Calculated properties

Within spin-polarized r2SCAN+rVV10 on geometries relaxed without spin, a ferroelectric o-phase (Pca21) Hf$_{0.5}$Zr$_{0.5}$O$_2$ (001) layer between two grounded Ti-terminated TiN (111) contacts (8 cation planes thick, ordered alloy, rock-salt TiN strained to fit the film, abrupt single-domain model, polarization counted from cubic fluorite, polarized from bottom to top, with one added H atom between cation planes 3 and 4 from the bottom, one per 79 Å², neutral cell) (remark: not checked against measurements; the film became distorted at an interface) is found to have a formation energy of the inserted hydrogen atom relative to H$_2$ at 0 K, uncorrected of 2.00 eV.
Within PBEsol with a finer k-mesh on r2SCAN+rVV10 geometries, a short-circuited Mo(110)/Hf$_{0.5}$Zr$_{0.5}$O$_2$(001)/Mo(110) capacitor with a polar Pca2_1 film (8 cation planes, ordered alloy, bcc Mo in-plane strained to the film, abrupt interfaces and one domain, polarization from a cubic fluorite reference pointing toward the top interface, single H atom inserted between cation planes 6 and 7 from the bottom, one per 79 Å², neutral) (remark: not checked against measurements; includes a change in the film far from the defect) is found to have a formation energy of the inserted hydrogen atom relative to H$_2$ at 0 K, uncorrected of 0.94 eV.